First-principles data

At the r2SCAN+rVV10 level, ZrSi2 (001)/PtO2 (010) (remark: this method failed a lab check: work of separation) shows an interface separation energy of 5.58 J m⁻². According to r2SCAN+rVV10, Ti(0001) on BaF2(111) (fluorite structure) (remark: this method failed a lab check: a work of adhesion's change between two substrates) has a work of interfacial separation per unit area of 0.970 J m⁻², a metal–substrate work of adhesion Wa (not exceeding 2σ_metal) of 0.968 J m⁻² and a contact angle of 127 deg. According to r2SCAN+rVV10, Lu (10-10)/Y3GaO6 (110) (remark: this method failed a lab check: work of separation) has an interface separation energy of 2.87 J m⁻². According to r2SCAN+rVV10, Pm-3m LaB6(111) on Pmmn Cu3Al(100) has an interface separation energy of 1.89 J m⁻², a minimum distance across the interface d_min of 2.07 Å and a work function of the film minus that of the substrate of -1.11 eV. According to r2SCAN+rVV10, TiRu (110)/cubic CdS (110) (remark: this method failed a lab check: work of separation) has an interface separation energy of 2.21 J m⁻². According to r2SCAN+rVV10, NbSe2 (0001)/MgTiO3 (0001) (remark: this method failed a lab check: work of separation) has an interface separation energy of 0.468 J m⁻². According to r2SCAN+rVV10, Sn (110)/Hf3Si2 (110) has an interface separation energy of 2.86 J m⁻², a minimum distance across the interface d_min of 2.85 Å and a work function of the film minus that of the substrate of 0.405 eV. At the r2SCAN+rVV10 level, Sr2Si (100)/4H SiC (10-10) shows an interface separation energy of 1.74 J m⁻², a minimum distance across the interface d_min of 2.52 Å and a potential step due to the interface dipole of -2.97 eV. According to r2SCAN+rVV10, Pt (111)/AgTaF6 (102) (remark: this method failed a lab check: work of separation) has an interface separation energy of 0.757 J m⁻². At the r2SCAN+rVV10 level, TaO2 (100)/Fe3O4 (111) shows an interface separation energy of 1.73 J m⁻², a minimum distance across the interface d_min of 1.87 Å and a work function of the film minus that of the substrate of -0.919 eV. At the r2SCAN+rVV10 level, NdS (100)/NaYS2 (10-14) (remark: this method failed a lab check: work of separation) shows an interface separation energy of 1.35 J m⁻². According to r2SCAN+rVV10, the Rh (001)/BeO (10−10) (wurtzite type) interface (remark: this method failed a lab check: a work of adhesion's change between two substrates) has a work of interfacial separation per unit area of 1.05 J m⁻², a metal–substrate work of adhesion Wa (not exceeding 2σ_metal) of 1.05 J m⁻² and a contact angle of 131 deg. According to r2SCAN+rVV10, BiOF (001)/ε-GaSe (0001) has an interface separation energy of 0.274 J m⁻², a minimum distance across the interface d_min of 3.03 Å and a potential step due to the interface dipole of 0.113 eV. According to r2SCAN+rVV10, F-43m CdTe(100) on P-3m1 AgScSe2(10-10) has an interface separation energy of 0.782 J m⁻², a minimum distance across the interface d_min of 2.68 Å and a potential step due to the interface dipole of 0.343 eV. At the r2SCAN+rVV10 level, MgSc2S4 (100)/BaSe (100) shows an interface separation energy of 0.451 J m⁻², a minimum distance across the interface d_min of 2.57 Å and a potential step due to the interface dipole of 1.62 eV. At the r2SCAN+rVV10 level, Fm-3m NbN(100) on C2/m HgCdO2(010) (remark: this method failed a lab check: work of separation) shows an interface separation energy of 2.77 J m⁻².